compound & symmetry & system & functional & remark & surface energy per unit area [J/m²] & measured \\
\hline
ruthenium monoboride(100) surface & #71 & film thickness 4.3 Å & DFT (r2SCAN) & - & 2.73 & - \\
SrMgAu$_5$(100) surface & #119 & film thickness 7.1 Å & mBEEF & doubtful: it includes the strain energy of another functional's geometry & 0.81 & - \\
FeNi$_2$(001) surface & #63 & film thickness 3.5 Å & DFT (r2SCAN) & - & 2.54 & - \\
LaNi$_2$SnP(100) surface & #129 & film thickness 10.6 Å & HSEsol & doubtful: it includes the strain energy of another functional's geometry & 1.26 & - \\
Ti$_2$CSb(10-10) surface & #194 & film thickness 13.9 Å & DFT (r2SCAN) & - & 2.15 & - \\
Nb2PdAl3 & P63/mmc & (10-10) surface, 4.5 Å film & vdW-DF-C09 & doubtful: it includes the strain energy of another functional's geometry & 2.43 & - \\
InAl$_3$N$_2$P$_2$(11-20) surface & #156 & film thickness 3.5 Å & hybrid DFT (HSE06) & doubtful: it includes the strain energy of another functional's geometry & 0.16 & - \\
Co$_3$Pt$_3$Ni$_2$(100) surface & #71 & film thickness 9.1 Å & DFT (r2SCAN) & - & 2.24 & - \\
NiAu$_4$(101) surface & #87 & film thickness 10.0 Å & MACE-MPA-0 (machine-learned potential) & - & 1.09 & - \\
Nb$_2$Ni$_7$(001) surface & #12 & film thickness 17.6 Å & SevenNet-l3i5 (machine-learned potential) & - & 1.52 & - \\
3C-silver(311) surface & - & film thickness 15.9 Å & r²SCAN+SOC & doubtful: it includes the strain energy of another functional's geometry & 1.09 & Ag (Fm-3m): mean surface energy 1.14 J/m² (crystal-vapor) \\
Ag2CuAl4 & Imm2 & (010) surface, 9.6 Å film & DFT-LDA & doubtful: it includes the strain energy of another functional's geometry & 1.34 & - \\
Fe$_2$Pd$_6$Cu(100) surface & #69 & film thickness 7.8 Å & hybrid DFT (HSE06) & doubtful: it includes the strain energy of another functional's geometry & 1.52 & - \\
Au$_5$Cu$_2$(001) surface & #15 & film thickness 10.8 Å & PET-OMAD-S (machine-learned potential) & doubtful: the cells may differ in a second way, such as a distortion that only some of them made, so their differences needn't come from the stated change & 1.22 & - \\
Mg$_2$Pd$_3$Zn$_4$(010) surface & #12 & film thickness 7.8 Å & PET-OMat-S (machine-learned potential) & - & 1.09 & - \\
Ir2ZnAl & Fm-3m & (110) surface, 10.6 Å film & r²SCAN+SOC & - & 2.28 & - \\
PdZn$_3$(100) surface & #139 & film thickness 5.7 Å & DFT (r2SCAN) & - & 1.32 & - \\
Ti$_4$VGa$_5$(101) surface & #123 & film thickness 8.1 Å & DFT (r2SCAN) & doubtful & 1.88 & - \\
Ca3VN3 & Cmcm & (001) surface, 12.5 Å film & PBEsol+U & doubtful: it includes the strain energy of another functional's geometry & 0.94 & - \\
Co$_3$Pt$_2$Al(101) surface & #123 & film thickness 10.4 Å & hybrid DFT (HSE06) & doubtful: it includes the strain energy of another functional's geometry & 1.28 & - \\
Ba$_3$In$_2$O$_4$S$_2$(101) surface & #139 & film thickness 8.4 Å & DFT (r2SCAN) & - & 0.78 & - \\
MnCoGe(10-10) surface & #194 & film thickness 3.5 Å & hybrid DFT (HSE06) & doubtful: it includes the strain energy of another functional's geometry & 1.31 & - \\
Ca$_2$AlSi(010) surface & #38 & film thickness 15.5 Å & HISS & doubtful: it includes the strain energy of another functional's geometry & 0.94 & - \\
Li$_3$YAs$_2$(11-20) surface & #164 & film thickness 12.6 Å & r²SCAN+SOC & - & 0.94 & - \\
In$_2$PAs(11-20) surface & #187 & film thickness 5.8 Å & DFT (PBEsol) & - & 0.62 & - \\
copper tungstate(001) surface & #14 & film thickness 10.5 Å & DFT (PBEsol) & not the ground state; doubtful: two programs disagree under PBEsol & 0.55 & - \\
Sc$_3$Pd$_2$In$_3$(10-10) surface & #189 & film thickness 12.8 Å & r²SCAN+rVV10+SOC & doubtful: it includes the strain energy of another functional's geometry & 1.74 & - \\
Hf$_2$V$_2$C$_3$(001) surface & #12 & film thickness 5.0 Å & DFT (PBEsol) & - & 2.62 & - \\
SrMg$_3$La$_2$(110) surface & #123 & film thickness 5.6 Å & DFT (PBEsol) & - & 0.73 & - \\
SrNiGe2 & Cmmm & (100) surface, 8.3 Å film & hybrid DFT (HSE06) & doubtful: it includes the strain energy of another functional's geometry & 0.88 & - \\
Ag2S & P212121 & (001) surface, 7.1 Å film & hybrid DFT (HSE06) & doubtful: it includes the strain energy of another functional's geometry & 0.24 & - \\
KCNSe(010) surface & #14 & film thickness 3.7 Å & DFT-LDA & doubtful: it includes the strain energy of another functional's geometry & 0.16 & - \\